{"formula": "1T-TiSe2", "case": "biaxially strained by -2.4% in the (0001) plane", "xc": "PBE+D3(BJ)", "unit-cell edge length a [Å]": 3.398, "c [Å]": 5.940, "crystallographic density Dx [g/cm³]": 5.753, "average nearest-neighbour interatomic distance [Å]": 2.526, "shortest center-to-vertex distance in the Ti coordination polyhedron [Å]": 2.526, "maximum distance from Ti to its first-shell neighbors [Å]": 2.526, "expt.": "unstrained TiSe2 (C6 (CdI2 type), P-3m1): a = 3.537, c = 6 Å (298 K); unstrained TiSe2 (hexagonal, P-3m1): density = 5.26 g/cm³"}
{"formula": "ordered Hf0.25Ti0.75N", "sg": "Cmmm", "xc": "r2SCAN", "unit-cell edge length a [Å]": 6.098, "unit cell dimension b [Å]": 8.640, "c [Å]": 3.062, "crystallographic density Dx [g/cm³]": 7.784, "average nearest-neighbour interatomic distance [Å]": 2.148, "shortest center-to-vertex distance in the Ti coordination polyhedron [Å]": 2.134}
{"formula": "Nb4CP3", "sg": "Pmmm", "case": "at 20 gigapascals", "xc": "PBEsol", "unit-cell edge length a [Å]": 3.303, "unit cell dimension b [Å]": 4.767, "c [Å]": 6.876, "crystallographic density Dx [g/cm³]": 7.310, "average nearest-neighbour interatomic distance [Å]": 2.305, "shortest center-to-vertex distance in the C coordination polyhedron [Å]": 2.183}
{"formula": "MnHf3O4F6", "sg": "Fm-3m", "xc": "PBE+U", "unit-cell edge length a [Å]": 10.77}
{"formula": "InGa6Sb7", "sg": "Imm2", "case": "-0.75% [010] uniaxial strain", "xc": "PBEsol", "unit-cell edge length a [Å]": 4.369, "unit cell dimension b [Å]": 30.33, "c [Å]": 6.183, "crystallographic density Dx [g/cm³]": 5.616, "average nearest-neighbour interatomic distance [Å]": 2.652, "shortest center-to-vertex distance in the Sb coordination polyhedron [Å]": 2.638}
{"formula": "Pb2Zr2N3F3", "sg": "Pmmm", "xc": "PBE", "unit-cell edge length a [Å]": 4.135, "unit cell dimension b [Å]": 4.255, "c [Å]": 8.766, "crystallographic density Dx [g/cm³]": 7.492, "average nearest-neighbour interatomic distance [Å]": 2.284}
{"formula": "ordered Mg0.4Zn0.6O", "sg": "Imm2", "case": "biaxially strained by +0.5% in the (001) plane", "xc": "r2SCAN", "unit-cell edge length a [Å]": 3.245, "unit cell dimension b [Å]": 16.17, "c [Å]": 4.522, "crystallographic density Dx [g/cm³]": 4.546, "average nearest-neighbour interatomic distance [Å]": 1.969, "shortest center-to-vertex distance in the Mg coordination polyhedron [Å]": 1.963}
{"formula": "Zr2TiNbC2Si2", "sg": "Pmm2", "case": "biaxially strained by +1.6% in the (010) plane", "xc": "r2SCAN", "unit-cell edge length a [Å]": 3.178, "unit cell dimension b [Å]": 5.936, "c [Å]": 6.705, "crystallographic density Dx [g/cm³]": 5.297, "average nearest-neighbour interatomic distance [Å]": 2.301, "shortest center-to-vertex distance in the C coordination polyhedron [Å]": 2.157}